Computed values

HSE06 gives hexagonal LuHPo (space group P-6m2, #187) a calculated band gap of 1.8 eV.